amorphous oxide with a metal composition of In:Ga:Zn = 3:1:1, Ga atom (with a share of the trapped electrons; neighbours O at 1.93, 1.94 and 2.00 Å; nearest metal In at 2.66 Å; 2.24 Å from the defect) at an O vacancy holding one H (charge -1; as H on metal; the missing O was bonded to 2 In and 1 Ga; nearest metals In at 2.0 Å, Ga at 2.2 Å, In at 2.3 Å, In at 3.4 Å and Ga at 3.6 Å) by DFT-r2SCAN (remark: not checked against measurements; a learned potential made the glass; metals trap two of the electrons, and in HSE06 such forms are almost never as stable as charge +1; without the cell's charged background, about 0.2 eV higher per unit of positive charge; with the core hole its sign may differ) -> initial-state Ga 1s core-level shift (CLS) from the mean Ga binding energy in the defect-free film 0.68 eV, initial-state gallium 1s core-electron binding energy minus that of the same atom without the defect 0.50 eV
clean (100) facet of ZrN, ordered monolayer of the thiol C12H26S (R-SH → RS* + ½ H2, R = dodecyl) by rev-vdW-DF2 (remark: not checked against measurements; a small difference, which magnifies errors) -> reaction energy ΔE_r per molecule inserted into the monolayer (from 3.18 to 3.82 molecules/nm², negative if downhill) -3.1 eV, reaction energy ΔE_r per molecule inserted into the monolayer (from 3.82 to 4.77 molecules/nm², negative if downhill) -2.5 eV
amorphous In-Ga mixed oxide with a molar In-to-Ga ratio of 1:1, H atom (neighbours In at 1.80 Å (which has 5 O), In at 2.12 Å (5 O); nearest O at 2.60 and 2.60 Å) at interstitial H (charge -1; as H on metal; nearest metals In at 1.8 Å, In at 2.1 Å, In at 3.1 Å, Ga at 3.3 Å and Ga at 3.3 Å) by LAK on r2SCAN geometries (remark: such values missed their lab check, which had only other elements; a learned potential made the glass; usually not the lowest form at this charge; includes a lasting rearrangement of the glass) -> nuclear quadrupole coupling constant C_Q of ²H 0.069 MHz, quadrupole asymmetry parameter η 0.10
oxygen vacancy, low-density amorphous InGaZnO₄, 5.24 g/cc, site-averaged value by DFT-r2SCAN (remark: a learned potential made the glass; not checked against measurements; the RPA puts such levels lower in energy) -> E_c − ε(+2/0) -0.06 eV, thermodynamic transition level ε(+2/0) measured downwards from the CBM, after any downhill hop in each charge state -0.14 eV
rhombohedral LaAlO3 (space group R-3c), N on O's site next to Sr on La's site, charge +2, C1 symmetry, atom: the defect's N, with 2 O, 1 Al, 1 La and 1 Sr as neighbours by DFT-r2SCAN -> on-site force constant along the stiffest axis (all other atoms fixed) 27.9 eV/Å², middle eigenvalue of the on-site force-constant matrix with all other atoms held fixed 21.0 eV/Å², on-site IFC (softest axis, other atoms fixed) 14.4 eV/Å²
CO₂ adsorbed on the CO-precovered Al-terminated RuAl(100) surface (11.2 CO/nm²), supercell area of 1.07 nm² by rev-vdW-DF2 (remark: this method missed its lab check on clean surfaces; an adsorbed state may be short-lived; it binds differently on the clean surface) -> coverage-induced change in adsorption energy from the clean surface (positive if weaker) 1.55 eV
aqueous conversion of [As(C2O4)(OH)2]⁻ (seesaw, singlet, ligand bound by 2 carboxyl O) to [As(C2O4)(OH)2]⁻ (trigonal pyramidal, singlet, ligand bound by 1 carboxyl O), ligand, in any protonation state: oxalate by ωB97M-V/SMD//B3LYP-D4 with 12 explicit outer waters and a learned potential's vibrations (remark: not checked against measurements; unsure by about 10 kJ/mol) -> change in standard Gibbs free energy at 25 °C 6.0 kJ/mol
Rh at the Σ5 (310)[001] symmetric tilt grain boundary in bcc Mo, one solute atom per 0.78 nm² by DFT-PBEsol (remark: the same calculation in r2SCAN missed its lab check) -> min E_seg vs. substitutional solute in bulk Mo (E_seg < 0: segregation favored) -0.83 eV
diamond-cubic Ge (space group Fd-3m), C on Ge's site next to Sn on Ge's site, in its lowest form at each charge by DFT-HSE06 -> ΔE_f (q = 0) at a hydrostatic volume change ΔV/V_0 = -1.5% -121 meV, ΔE_f (q = 0) at a hydrostatic volume change ΔV/V_0 = +1.5% 116 meV, E_f(ε) − E_f(0) for charge state q = 0, biaxial strain ε = -2% in the (001) plane, most favorable orientation -218 meV, E_f(ε) − E_f(0) for charge state q = 0, biaxial strain ε = +2% in the (001) plane, most favorable orientation 195 meV, formation energy at -1% strain under [110] uniaxial stress relative to the unstrained crystal, charge state 0, energetically most favourable orientation -56 meV, formation energy at +1% strain under [110] uniaxial stress relative to the unstrained crystal, charge state 0, energetically most favourable orientation 45 meV
a 3-layer stack of H-MoTe2 in AbA CaC AbA stacking, sites lettered from the bottom, anions in capitals by rev-vdW-DF2 (remark: not checked against measurements; sensitive to the choice of valence shells) -> layer-layer binding energy per vdW interface 22.70 meV/Å^2
dissociation of Al(Me-amd)Cl₂* into AlCl₂* and Me-amd* on Ni₂Al₃(10-11) with Al termination, Me-amd: N,N'-dimethylacetamidinate by harmonic transition-state theory on r2SCAN+rVV10//rev-vdW-DF2 (remark: the same calculation in rev-vdW-DF2 missed its lab check on barriers; the barrier may be far too high, as the path may not begin at the reactant's lowest pose) -> 200 °C forward rate constant, log10(k/s⁻¹) 7.1, 300 °C forward rate constant, log10(k/s⁻¹) 8.4, 400 °C forward rate constant, log10(k/s⁻¹) 9.3, lg(k_rev/s⁻¹) at 300 °C, site-normalised, unit coverages 9.2, log₁₀ of the surface reaction probability per collision from the gas phase at 300 °C 0.0
amorphous oxide with a metal composition of In:Ga:Zn = 1:1:2, O atom (bonded to 2 Ga and 1 Zn; 2.85 Å from the defect) (the lower in coupling of 2 such) at interstitial H (charge -1; as a hydroxyl; nearest metals Zn at 2.5 Å, Ga at 2.5 Å, Zn at 2.6 Å, Ga at 2.7 Å and Zn at 2.8 Å) by LAK on r2SCAN geometries (remark: such values missed their lab check; a learned potential made the glass; metals trap two of the electrons, and in HSE06 such forms are almost never as stable as charge +1; includes a lasting rearrangement of the glass) -> ¹⁷O C_Q 5.09 MHz
vtms adsorbed on Al/Cu-terminated η2-CuAl(001) (axes b < c < a), vtms: vinyltrimethylsilane, SiC5H12 by RPBE//rev-vdW-DF2 (remark: the same calculation in rev-vdW-DF2 missed its lab check on binding energies) -> harmonic free energy of adsorption at 10 Pa and 200 °C 0.70 eV, harmonic free energy of adsorption at 10 Pa and 300 °C 0.99 eV, harmonic free energy of adsorption at 10 Pa and 400 °C 1.27 eV
amorphous oxide with a metal composition of In:Ga:Zn = 1:4:1, Ga atom (neighbours O at 1.84, 1.86, 1.88 and 1.89 Å; nearest metal Ga at 3.14 Å; 4.95 Å from the defect) at an O vacancy with one H 3.0 Å away (charge 0; as a hydroxyl; the missing O was bonded to 1 In and 2 Ga; the metals nearest to the vacant site are Ga at 1.4 Å, In at 1.7 Å, Ga at 1.7 Å, Ga at 3.3 Å and Ga at 3.4 Å) by HSE06 on r2SCAN geometries (remark: not checked against measurements; a learned potential made the glass; it may ionize in a larger cell; this method's Ga and In couplings were 30 to 70% too small in two measured radicals; the isotropic part lacks core polarization) -> a_iso for ⁶⁹Ga 208 MHz, smallest-magnitude principal component of the ⁶⁹Ga HFC tensor 203 MHz, intermediate-magnitude principal value of the ⁶⁹Ga hyperfine tensor 203 MHz, gallium-69 principal hyperfine parameter A of largest magnitude 217 MHz
amorphous oxide with a metal composition of In:Ga:Zn = 5:1:3, O atom (neighbours Ga at 1.90 Å (which has 4 O), Zn at 1.91 Å (4 O), In at 2.13 Å (6 O), Ga at 2.25 Å (5 O)), quenched structure 6, no defects, broadening of 1 eV, energy axis shifted so the ZnO peak matches experiment by r2SCAN with half a core hole (remark: such values missed their lab check; a learned potential made the glass) -> X-ray absorption onset E_onset at the O K edge (0.25 Mb criterion) 532.51 eV, O K-edge XAS intensity-weighted average energy (IWAE, 528–548 eV) 538.98 eV, O K-edge NEXAFS peak position (1st of 3) 534.7 eV, energy of the 2nd of 3 peaks in the O K-edge XANES 537.7 eV, O K-edge photoabsorption peak location (no. 3 of 3) 545.9 eV
bare alpha-Al₂O₃ (1-102), O atom (bonded to C, and to Al of the surface; accepting an H bond from O) of intact adsorbed acetylacetone (enol), at a coverage of 0.82/nm² by HSE06 ΔSCF on r2SCAN+rVV10 geometries (remark: at best metastable, as a reacted form is lower) -> BE(O 1s) relative to E_vac of the surface prior to adsorption (single-line experimental calibration) 538.29 eV, O 1s binding energy shift relative to the substrate peak 2.38 eV
TaSi2 (space group P6222), B migration by the interstitial mechanism by RPBE on rescaled r2SCAN geometries (remark: not checked against measurements; by separate channels that join only at a higher energy) -> migration energy E_m within the (001) plane excluding ZPE 1.82 eV, ZPE-corrected (001) in-plane migration barrier (ZPE from r2SCAN) 1.79 eV
gaseous RuCl2(CO)2, name: dicarbonyldichlororuthenium by binary-encounter-Bethe (BEB) theory on G0W0 levels//ωB97X-D3(BJ) (remark: not checked against measurements) -> total ionization cross section at an incident electron energy of 70 eV 17.9 Å², total ionization cross section at an incident electron energy of 100 eV 17.6 Å², total ionization cross section at an incident electron energy of 200 eV 14.3 Å², total ionization cross section at an incident electron energy of 500 eV 8.59 Å², total ionization cross section at an incident electron energy of 1000 eV 5.25 Å²
Nb₂N (space group P-31m), interstitial chlorine (Clᵢ), other low-energy geometry: Cl_N with the ejected host N off-lattice, Cl–Nb coordination number 6, Cl offset 0.04 Å from the nearest ideal N site by DFT-r2SCAN -> minimum Cl-Nb distance 2.34 Å
rutile SnO₂, nitrogen–nitrogen defect pair (NO–NO), charge -1, Cs but nearly C2h symmetry, local vibrational mode: the highest of 2, mainly a stretch of Sn-N by DFT-r2SCAN (remark: its lab check passed, but had no case like this) -> ¹⁴N → ¹⁵N isotope shift of the harmonic frequency with both defect N atoms substituted -22.0 cm^-1, harmonic wavenumber shift Δν for ¹⁸O-for-¹⁶O substitution at a neighboring oxygen atom -3.9 cm^-1
Si–N bond cleavage by H₃PO₄ together with H₃O⁺ in the silicon nitride cluster model Si(NHSiH₃)(NH₂)₂-NHSiH₃ in aqueous solution, with 3 extra water molecules treated explicitly, 1 mol L⁻¹ preassembled etchant, via an associative pathway by ωB97M-V/SMD//B3LYP-D4 (remark: this method missed its lab check) -> ΔG(INT3, adduct) vs. separated reactants at 25 °C -60.0 kJ/mol, Gibbs free energy change at 25 °C on going from the separated reactants to transition state 4 (breaking of the Si-N bond) -43.8 kJ/mol, free energy of the product complex with respect to the isolated reactants at 25 °C -118.1 kJ/mol
fluorinated monoclinic HfO₂(-111) surface at a F coverage of 18.3 nm⁻², reaction Hf(OiPr)3* + F* + iPrOH(g) → Hf(OiPr)4* + HF(g) at a top Hf atom (originally bonded to 6 F; already out on the surface, 6.3 Å from its lattice site), surface: rebuilt, cell area: 1.31 nm² by ωB97M-V//r2SCAN+rVV10 (remark: not checked against measurements; includes a rearrangement of the surface; the surface has many rebuilt forms, and lower ones may exist; the surface is metastable, as it has a lower form) -> ligand uptake energy (negative = exothermic) -0.08 eV
gas-phase ion-pair formation e⁻ + Y(OEt)3 → Y(OEt)2⁺ + OEt⁻ + e⁻ by r2SCAN-D4//ωB97X-D3(BJ) (remark: not checked against measurements) -> thermochemical onset at 0 K 8.30 eV
NH2 adsorbed on α-cristobalite SiO2(101) with 4.9 OCH3 per nm², coverage 0.61 per nm², reacted: split into CH4N (with CH3 from the surface, unbound) and H (on O), 1 N-H bond opened by rev-vdW-DF2//r2SCAN+rVV10 (remark: not checked against measurements; other products may be lower) -> E_ads for reactive adsorption from the gas phase (negative if exothermic) -1.07 eV